Calculations on ordered W0.5Mo0.5SSe [P-6m2] with GFN1-xTB (tight binding) (remark: doubtful: it relaxed to a cell whose proportions differ from the given one's by over 8%) yield a bulk modulus of 54 GPa.